Simulation summary

Q: What does PBEsol give for the (110) Au$_{2}$Ag$_{7}$Ga$_{2}$ surface in No. 12 (9.3-Å-thick slab)?
A: The average nearest-neighbor distance is 2.661 angstrom, the distance between the top and bottom atomic planes of the slab is 7.977 angstrom and the shortest interatomic distance is 2.613 angstrom.

Task: estimate the r2SCAN result for the (11-20) Ag$_{3}$Al surface in No. 187 (8.7-Å-thick slab).
Answer: average nearest-neighbor distance 2.720 angstrom, distance between the top and bottom atomic planes of the slab 7.112 angstrom and shortest interatomic distance 2.648 angstrom

Q: What does r2SCAN give for the (110) Au$_{5}$Ag$_{4}$Zn surface in No. 123 (8.1-Å-thick slab)?
A: The average nearest-neighbor distance is 2.791 angstrom, the distance between the top and bottom atomic planes of the slab is 6.736 angstrom and the shortest interatomic distance is 2.619 angstrom.

Q: What does r2SCAN give for the (001) NiWO$_{4}$ surface in No. 14 (7.5-Å-thick slab)?
A: The average nearest-neighbor distance is 1.860 angstrom, the distance between the top and bottom atomic planes of the slab is 6.691 angstrom and the shortest interatomic distance is 1.778 angstrom.

Q: What does r2SCAN give for the (100) CaIr$_{2}$SiGe surface in No. 129 (8.3-Å-thick slab)?
A: The average nearest-neighbor distance is 2.524 angstrom, the distance between the top and bottom atomic planes of the slab is 6.711 angstrom and the shortest interatomic distance is 2.342 angstrom.

Task: estimate the PBEsol result for a film, in (110) orientation, of YScAuAg (approx. thickness 10 Å, Mg instead of the outermost Ag).
Answer: average nearest-neighbor distance 2.857 angstrom, thickness d from the bottommost to the topmost atom 7.970 angstrom and nearest-neighbour distance from a substitution site to the rest of the slab 2.975 angstrom

Task: estimate the r2SCAN result for the (001) YGeBi surface in No. 63 (6.2-Å-thick slab).
Answer: average nearest-neighbor distance 2.904 angstrom, distance between the top and bottom atomic planes of the slab 4.743 angstrom and shortest interatomic distance 2.398 angstrom

Task: estimate the r2SCAN result for the (001) Ni$_{6}$Cu$_{5}$Al surface in No. 71 (16.0-Å-thick slab).
Answer: average nearest-neighbor distance 2.450 angstrom, distance between the top and bottom atomic planes of the slab 14.35 angstrom and shortest interatomic distance 2.404 angstrom

Task: estimate the r2SCAN result for the (010) Y$_{3}$Ag$_{2}$Si$_{4}$ surface in No. 12 (4.2-Å-thick slab).
Answer: average nearest-neighbor distance 2.637 angstrom, distance between the top and bottom atomic planes of the slab 2.567 angstrom and shortest interatomic distance 2.399 angstrom

Task: estimate the PBEsol result for a film, in (100) orientation, of SrPtAuSn$_{2}$ (≈9-Å-thick layer with the outermost Sn substituted by In, indices in the ordered crystal's lattice basis).
Answer: average nearest-neighbor distance 2.780 angstrom, thickness d from the bottommost to the topmost atom 7.688 angstrom and nearest-neighbour distance from a substitution site to the rest of the slab 2.661 angstrom

Q: What does r2SCAN give for the (100) surface of ScNiC2 in P4/nmm (6.7 Å film)?
A: The average nearest-neighbor distance is 1.732 angstrom, the distance between the top and bottom atomic planes of the slab is 5.017 angstrom and the shortest interatomic distance is 1.316 angstrom.

Q: What does r2SCAN give for the (100) Mg$_{2}$ScSn$_{3}$ surface in No. 65 (9.0-Å-thick slab)?
A: The average nearest-neighbor distance is 3.079 angstrom, the distance between the top and bottom atomic planes of the slab is 7.014 angstrom and the shortest interatomic distance is 2.924 angstrom.